Simulation summary

According to harmonic transition-state theory on RPBE//rev-vdW-DF2, the reaction AlH2(CH3)* → AlH2* + CH3* on Al/Ru-terminated RuAl(110) (remark: the barrier may be far too high, as the path may not begin at the reactant's lowest pose; no saddle, as the path falls straight to the products) has a log10(k_rev/s⁻¹) at 300 °C, per site at unit coverages of 10.5 and a base-10 logarithm of the reactive sticking coefficient at 300 °C of 0.0.
According to harmonic transition-state theory on optB88-vdW//rev-vdW-DF2, the reaction RuO(cymene)* → RuO* + cymene* on Ru(10-11) (cymene: p-cymene) (remark: the same calculation in rev-vdW-DF2 missed its lab check on barriers; the barrier may be far too high, as the path may not begin at the reactant's lowest pose) has a log10(k_rev/s⁻¹) at 300 °C, per site at unit coverages of 3.4.
According to harmonic transition-state theory on rev-vdW-DF2, the reaction MoCl4* + SiH3* → MoCl3* + SiH3Cl* on the Si-terminated Mo5Si3(110) surface (remark: this method missed its lab check on barriers; the barrier may be far too high, as the path may not begin at the reactant's lowest pose; the path may not begin at the reactant's pose) has a log10(k_rev/s⁻¹) at 300 °C, per site at unit coverages of -3.6.
At the harmonic transition-state theory on optB88-vdW//rev-vdW-DF2 level, SiH3CH3* → SiH2CH3* + H* on the Si-terminated NiSi2(111) surface with 1.7 PF3/nm² preadsorbed (slab cell with a surface area of 1.15 nm²) (remark: the same calculation in rev-vdW-DF2 missed its lab check on clean surfaces' barriers; an adsorbed state may be short-lived) shows a log10(k_rev/s⁻¹) at 300 °C, per site at unit coverages of -1.7.
According to harmonic transition-state theory on RPBE//rev-vdW-DF2, the reaction MoN(PF3)3* → MoN(PF3)2* + PF3* on Mo/N-terminated β-Mo2N(001) has a log10(k_rev/s⁻¹) at 300 °C, per site at unit coverages of 9.6.
According to harmonic transition-state theory on RPBE//rev-vdW-DF2, decomposition of adsorbed Co(CO)3(NO) to adsorbed Co(CO)2(NO) and adsorbed CO on Co/Si-terminated CoSi2(110) (remark: the barrier may be far too high, as the path may not begin at the reactant's lowest pose; it probably has a faster way to split; the saddle is mainly another motion than the bond's breaking) has a log10(k_rev/s⁻¹) at 300 °C, per site at unit coverages of 0.7 and a base-10 logarithm of the reactive sticking coefficient at 300 °C of -4.2.
According to harmonic transition-state theory on optB88-vdW//rev-vdW-DF2, the reaction Si2H6* → 2 SiH3* on Ru/Si-terminated CsCl-type RuSi(110) precovered with 2.1 tmm per nm² (0.97 nm² cell, tmm: trimethylenemethane) (remark: the same calculation in rev-vdW-DF2 missed its lab check on clean surfaces' barriers) has a log10(k_rev/s⁻¹) at 300 °C, per site at unit coverages of 2.6 and a log10(reaction probability per collision from the gas) at 300 °C, site blocking by the layer ignored of 0.0.
At the harmonic transition-state theory on optB88-vdW//rev-vdW-DF2 level, the surface step BH2OC(CH3)(CHC(CH3)(O))* → BHOC(CH3)(CHC(CH3)(O))* + H* on the Rh(100) surface (remark: the same calculation in rev-vdW-DF2 missed its lab check on barriers; a bond is so stretched that an adsorbate may be little more than its pieces) shows a log10(k_rev/s⁻¹) at 300 °C, per site at unit coverages of 7.4.
At the harmonic transition-state theory on rev-vdW-DF2 level, the reaction Ir(EtCp)(cod)* + O* → Ir(cyclo[C(CH2CH2)CHCHCHCH])(cod)* + OH* on Ir(100) (cod: 1,5-cyclooctadiene) (remark: this method missed its lab check on barriers; an adsorbate's ring lies on the surface, and has nearly left its metal; a lower path, on which other bonds change too, may exist) shows a log10(k_rev/s⁻¹) at 300 °C, per site at unit coverages of -22.6.
At the harmonic transition-state theory on RPBE//rev-vdW-DF2 level, the reaction Zn(Me-amd)(C2H5)* → Zn(C2H5)* + Me-amd* on Co(0001) (Me-amd: N,N'-dimethylacetamidinate) (remark: no saddle, as the path falls straight to the products; a reactant or product has no intact minimum) shows a log10(k_rev/s⁻¹) at 300 °C, per site at unit coverages of 1.0.
According to harmonic transition-state theory on optB88-vdW//rev-vdW-DF2, W(C2H5)Br4(ads) → WBr4(ads) + C2H5(ads) on W(110) (remark: the same calculation in rev-vdW-DF2 missed its lab check on barriers; only an estimate, as no saddle converged; a reactant or product has no intact minimum) has a log10(k_rev/s⁻¹) at 300 °C, per site at unit coverages of -1.0.
At the harmonic transition-state theory on RPBE//rev-vdW-DF2 level, the reaction HfI4* + SiCl3* → HfI3* + SiCl3I* on Si-terminated HfSi(210) (axes b < c < a) (remark: an adsorbate has partly split; close to its periodic image, so may depend on the cell's size; the barrier may be too low, as DFT didn't follow the whole path; a much lower path may exist) shows a log10(k_rev/s⁻¹) at 300 °C, per site at unit coverages of 4.3.
At the harmonic transition-state theory on optB88-vdW//rev-vdW-DF2 level, the reaction SiH3Cl* → SiH2Cl* + H* on Co/Si-terminated CoSi(100) precovered with 3.4 CO per nm² (1.17 nm² cell) (remark: the same calculation in rev-vdW-DF2 missed its lab check on clean surfaces' barriers) shows a log10(k_rev/s⁻¹) at 300 °C, per site at unit coverages of 10.6 and a log10(reaction probability per collision from the gas) at 300 °C, site blocking by the layer ignored of 0.0.
According to harmonic transition-state theory on RPBE//rev-vdW-DF2, dissociation of adsorbed Si2H6 into 2 SiH3* on Si-terminated tetragonal MoSi2(112) precovered with 16.9 F atoms nm⁻² (slab cell with a surface area of 1.24 nm²) (remark: the surface itself rearranges; the layer rearranges into a higher form than its reference, and a lower one may exist; the layer has a lower arrangement that the search missed; may include a further rebuilding of the surface; only an estimate, as no saddle converged) has a log10(k_rev/s⁻¹) at 300 °C, per site at unit coverages of -3.5.
At the harmonic transition-state theory on rev-vdW-DF2 level, Si3H8* → SiH3SiHSiH3* + H*, Ni/Si-terminated NiSi(111), 0.6 iPr-dad nm⁻² precoverage (1.54 nm² cell, iPr-dad: 1,4-diisopropyl-1,4-diazabutadiene) (remark: this method missed its lab check on clean surfaces' barriers; getting through the layer probably has a higher barrier; no saddle, as the path falls straight to the products) shows a log10(k_rev/s⁻¹) at 300 °C, per site at unit coverages of 2.2 and a log10(reaction probability per collision from the gas) at 300 °C, site blocking by the layer ignored of 0.0.
At the harmonic transition-state theory on RPBE//rev-vdW-DF2 level, SiH3Cl* → SiH3* + Cl* on the Si-terminated NbSi2(10-12) surface with 3.9 N(CH3)2/nm² preadsorbed (slab cell with a surface area of 1.53 nm²) (remark: the surface itself rearranges; the layer rearranges into a higher form than its reference, and a lower one may exist; only an estimate, as no saddle converged) shows a log10(k_rev/s⁻¹) at 300 °C, per site at unit coverages of 7.4.
At the harmonic transition-state theory on rev-vdW-DF2 level, the reaction CH4* → CH3* + H* on Al/Co-terminated CoAl(110) precovered with 4.4 AlCl per nm² (0.91 nm² cell) (remark: this method missed its lab check on clean surfaces' barriers) shows a log10(k_rev/s⁻¹) at 300 °C, per site at unit coverages of 4.9 and a log10(reaction probability per collision from the gas) at 300 °C, site blocking by the layer ignored of -4.6.
At the harmonic transition-state theory on r²SCAN+rVV10//rev-vdW-DF2 level, AlH(CH3)2* → AlH(CH3)* + CH3* on the (110) face of IrAl, Al/Ir-terminated, with 7.8 Cl nm⁻² preadsorbed (slab cell with a surface area of 1.02 nm²) (remark: the same calculation in rev-vdW-DF2 missed its lab check on clean surfaces' barriers; the layer rearranges into a higher form than its reference, and a lower one may exist; the saddle has no imaginary mode on a rigid slab; the surface itself rearranges; the barrier may be too low, as DFT didn't follow the whole path) shows a log10(k_rev/s⁻¹) at 300 °C, per site at unit coverages of 4.4.
At the harmonic transition-state theory on r²SCAN+rVV10//rev-vdW-DF2 level, the reaction Ti(cyclo[CCHCHCHCHCH])(C6H6)* → Ti(C6H6)* + cyclo[CCHCHCHCHCH]* on Si-terminated TiSi(210) (axes b < c < a) (remark: the same calculation in rev-vdW-DF2 missed its lab check on barriers; the saddle has no imaginary mode on a rigid slab) shows a log10(k_rev/s⁻¹) at 300 °C, per site at unit coverages of 7.7.
According to harmonic transition-state theory on rev-vdW-DF2, the reaction Cu(hfac)(vtms)* → Cu(CF3C(O)CC(CF3)O)(vtms)* + H* on Al/Cu-terminated θ-CuAl2(101) (hfac: hexafluoroacetylacetonate, vtms: vinyltrimethylsilane, SiC5H12) (remark: this method missed its lab check on barriers; a bond is so stretched that an adsorbate may be little more than its pieces; a much lower path may exist) has a log10(k_rev/s⁻¹) at 300 °C, per site at unit coverages of -0.6.
According to harmonic transition-state theory on r²SCAN+rVV10//rev-vdW-DF2, the reaction HI* → H* + I* on Al/Ni-terminated NiAl(110) precovered with 7.5 I per nm² (slab cell with a surface area of 0.94 nm²) (remark: the same calculation in rev-vdW-DF2 missed its lab check on clean surfaces' barriers; the layer rearranges into a higher form than its reference, and a lower one may exist; the barrier may be too high, as the path starts above the reactants' lowest state) has a log10(k_rev/s⁻¹) at 300 °C, per site at unit coverages of 6.8.
According to harmonic transition-state theory on optB88-vdW//rev-vdW-DF2, the reaction TaCp2N* → TaCpN* + (Cp)* on N-terminated ε-TaN(10-11) (remark: the same calculation in rev-vdW-DF2 missed its lab check on barriers) has a log10(k_rev/s⁻¹) at 300 °C, per site at unit coverages of 4.8.
According to harmonic transition-state theory on r²SCAN+rVV10//rev-vdW-DF2, the formation of Al(N(CH3)2)3Cl* and Ti(CH3)Cl2* from Al(N(CH3)2)3* and Ti(CH3)Cl3* on the Al termination of Al3Ti(110) (remark: the same calculation in rev-vdW-DF2 missed its lab check on barriers; may include the slab's own magnetism) has a log10(k_rev/s⁻¹) at 300 °C, per site at unit coverages of 5.5.
According to harmonic transition-state theory on rev-vdW-DF2, *NH3 + *F → *NH2 + *HF on ZrAl3(110) (D0₂₃, Al-terminated) (remark: this method missed its lab check on barriers) has a log10(k_rev/s⁻¹) at 300 °C, per site at unit coverages of 7.3.
At the harmonic transition-state theory on r²SCAN+rVV10//rev-vdW-DF2 level, the reaction Mo(PhMe)2* → Mo(PhMe)* + PhMe* on Mo(110) (remark: the same calculation in rev-vdW-DF2 missed its lab check on barriers; an adsorbate's ring lies on the surface, and has nearly left its metal; the path may rise further; only an estimate, as no saddle converged) shows a log10(k_rev/s⁻¹) at 300 °C, per site at unit coverages of -28.9.
According to harmonic transition-state theory on RPBE//rev-vdW-DF2, AlH(CH3)2(a) → AlH(CH3)(a) + CH3(a) on Al-terminated Al3Ta(110) with 3.6 adsorbed N(CH3)2 per nm² (slab cell with a surface area of 1.4 nm²) (remark: an adsorbed state may be short-lived; the layer rearranges into a higher form than its reference, and a lower one may exist; only an estimate, as no saddle converged) has a log10(k_rev/s⁻¹) at 300 °C, per site at unit coverages of 5.3.
According to harmonic transition-state theory on optB88-vdW//rev-vdW-DF2, the reaction HCl* → Cl* + H* on Si/Ti-terminated C54-TiSi2(131) (axes a < b < c) (remark: the same calculation in rev-vdW-DF2 missed its lab check on barriers; no saddle, as the path falls straight to the products; a reactant or product has no intact minimum) has a log10(k_rev/s⁻¹) at 300 °C, per site at unit coverages of -5.0.
At the harmonic transition-state theory on r²SCAN+rVV10//rev-vdW-DF2 level, Al(CH3)F(ads) → AlF(ads) + CH3(ads) on Pt(111) (remark: the same calculation in rev-vdW-DF2 missed its lab check on barriers) shows a log10(k_rev/s⁻¹) at 300 °C, per site at unit coverages of 8.8.
According to harmonic transition-state theory on optB88-vdW//rev-vdW-DF2, the surface reaction CNH2_ads → NH2_ads + C_ads at the Si/Ti-terminated (0001) surface of Ti5Si3 (remark: the same calculation in rev-vdW-DF2 missed its lab check on barriers; the program warned about an electronic state; an adsorbed atom has sunk below the surface; a lower path, on which other bonds change too, may exist) has a log10(k_rev/s⁻¹) at 300 °C, per site at unit coverages of -25.1.
At the harmonic transition-state theory on rev-vdW-DF2 level, the reaction SiH3CH3* → CH3* + SiH3* on Si-terminated Mo3Si(110) precovered with 7.4 CH3 per nm² (slab cell with a surface area of 1.35 nm²) (remark: this method missed its lab check on clean surfaces' barriers; the layer rearranges into a lower form than its reference; the layer has a lower arrangement that the search missed; the layer rearranges into a higher form than its reference, and a lower one may exist) shows a log10(k_rev/s⁻¹) at 300 °C, per site at unit coverages of 10.4.
According to harmonic transition-state theory on r²SCAN+rVV10//rev-vdW-DF2, the reaction Al(C2H5)(Cp)* → Al(C2H5)* + (Cp)* on Al-terminated Ni2Al3(10-11) (remark: the same calculation in rev-vdW-DF2 missed its lab check on barriers; the saddle has no imaginary mode on a rigid slab) has a log10(k_rev/s⁻¹) at 300 °C, per site at unit coverages of 6.8.
According to harmonic transition-state theory on rev-vdW-DF2, the elementary step SiH4* → SiH3* + H* on the Si termination of tetragonal WSi2(112) at 14.5 nm⁻² O precoverage (slab cell with a surface area of 1.24 nm²) (remark: this method missed its lab check on clean surfaces' barriers; the surface itself rearranges; the layer rearranges into a lower form than its reference; the layer has a lower arrangement that the search missed; the barrier may be too high, as the path starts above the reactants' lowest state; the layer rearranges into a higher form than its reference, and a lower one may exist; may include a further rebuilding of the surface) has a log10(k_rev/s⁻¹) at 300 °C, per site at unit coverages of -7.0.